HISS gives an O-site vacancy (V_O) in alpha-quartz germanium dioxide (M_tot = 1 μ_B at q = +1, M_tot = 0 μ_B at q = 0, metastable state at q = +1) (remark: one charge is never the lowest (negative U); such values missed their lab check) a lattice relaxation energy in charge state +1, starting from the relaxed structure of charge state 0 of 1.41 eV, a HR factor, q = +1, starting at the q = 0 geometry of 60, an accepting-mode phonon energy ħΩ for charge state +1, along the +1/0 configuration coordinate of 20 meV, a lattice relaxation energy in charge state 0, starting from the relaxed structure of charge state +1 of 2.10 eV, a HR factor, q = 0, starting at the q = +1 geometry of 58 and an accepting-mode phonon energy ħΩ for charge state 0, along the +1/0 configuration coordinate of 33 meV. all-electron r²SCAN ΔSCF on r²SCAN+rVV10 geometries gives a C atom (bonded to 2 H and 2 C; C-C 1.52 Å) of gaseous butanol (BuOH) (isolated molecule) a shift in C 1s core ionisation energy relative to carbon attached to 4 H in CH4 gas of -0.46 eV. LDA on r²SCAN+rVV10 geometries predicts that a Pca2_1 ZrO2 (100) slab in vacuum (6 cation layers) (c is the polar axis, 1×2 in-plane supercell, bare, 1 Ce on Zr sites per 51 Å² cell, in the film's middle layers) (remark: not checked against measurements; the doped film is only metastable) has an incorporation energy per Ce dopant from fluorite-structure CeO2, with monoclinic ZrO2 as by-product of 0.488 eV per Ce and a magnitude of the doping-induced change in the vacuum-level step of 0.05 eV. DD-r²SCAN gives Zn on Mg's site in MgO [Fm-3m] (net spin 1 μB at charge +1 and 0 μB at charge 0) a (+/0) level relative to the valence band maximum of 0.80 eV and a (+/0) level's depth below the conduction band minimum of 7.83 eV. HSE06 on r²SCAN geometries gives a Ga atom (bonded to 4 O at 1.81 to 1.86 Å) in Ga2O3 (amorphous) (defect-free quenched configuration #5) (remark: such values missed their lab check; a learned potential made the glass) a ⁷¹Ga QCC (C_Q) of 11.4 MHz. DD-r²SCAN gives a pair made of Ga at the Zr position and Ta at the Zr position (Ga_Zr–Ta_Zr) in m-zirconia (lowest-energy configuration for each charge state) (remark: not checked against measurements) an algebraically smallest eigenvalue of Pij, the elastic dipole tensor, in the 0 charge state (positive if the crystal expands) of -16.7 eV, a middle principal value of the elastic dipole tensor Pij at q = 0 (positive = expands the crystal) of -10.2 eV and a highest principal component of the elastic dipole tensor, P_max (charge state 0, positive for expansion of the host) of -3.8 eV. HSE06 ΔSCF on r²SCAN+rVV10 geometries predicts that a C atom (in C6H14N; bonded to 3 H and C; one of 4 alike) of the adsorbed product of the step SiH3(NiPr2) → SiH3* + NiPr2* on pristine InAs(110) (0.64 nm⁻² coverage) (remark: its lab check passed, but had no case like this; the product may have lower forms) has a C 1s binding energy (referenced to the vacuum level of the adsorbate-free surface, calibrated to one measured line) of 288.76 eV. harmonic transition-state theory on rev-vdW-DF2 gives the reaction Co(acac)2* → Co(acac)* + acac* on Co/Si-terminated CoSi2(110) (acac: acetylacetonate) (remark: this method missed its lab check on barriers) a log₁₀ of the forward rate constant kf (s⁻¹) at 200 °C of 3.5, a log₁₀ of the forward rate constant kf (s⁻¹) at 300 °C of 5.3, a log₁₀ of the forward rate constant kf (s⁻¹) at 400 °C of 6.5, a log10 of the backward rate constant in site⁻¹ s⁻¹ at 300 °C and unit coverages of -8.4 and a log10 of the reactive sticking coefficient at 300 °C of 0.0. binary-encounter-Bethe (BEB) theory on G0W0 levels//ωB97X-D3(BJ) predicts that gaseous Mo(NMe2)2 (name: bis(dimethylamido)molybdenum) (remark: not checked against measurements) has a total ionisation cross section σ_ion for 8 eV electrons of 0.288 Å², a total ionisation cross section σ_ion for 10 eV electrons of 1.66 Å², a total ionisation cross section σ_ion for 12 eV electrons of 3.21 Å², a total ionisation cross section σ_ion for 15 eV electrons of 5.92 Å², a total ionisation cross section σ_ion for 20 eV electrons of 11.3 Å² and a total ionisation cross section σ_ion for 30 eV electrons of 18.4 Å². r²SCAN-D4/SMD//B3LYP-D4 gives F⁻-induced cleavage of the Ge–O bond in a Ge(OH)3-OSiH3 cluster representing the oxide of SiGe in water (2 additional explicit water molecules, 1 M etchant, associative mechanism) (remark: this method missed its lab check; the change with temperature is unreliable) a log10 of the per-bond transition state theory rate in s⁻¹ at 80 °C in 1 M etchant of 5.7. r²SCAN+rVV10//rev-vdW-DF2 predicts that the reaction Al(CH3CH(CH2)CH3)2(EtCp)* → Al(CH3CH(CH2)CH3)2* + (EtCp)* on Al-terminated NiAl(100) (remark: the same calculation in rev-vdW-DF2 missed its lab check; the path may not begin at the reactant's pose; further bonds break past the saddle) has an apparent activation barrier, referenced to the gas-phase reactant of -2.37 eV. r²SCAN+rVV10 gives the reaction In-O + HBr → In-Br + H-O of one molecule with one In-O bond in amorphous phase of InGaZnO4 (isolated glass, no molecule, typical In–O bond 2.19 Å, attacked In with 6 O, leaving O bonded to 4 In, angles to the bond 108°, 112° and 139°) (remark: a learned potential made the glass) a Bader charge on the attacked In atom of 1.96 e and a Bader effective charge of the departing O atom of -1.28 e.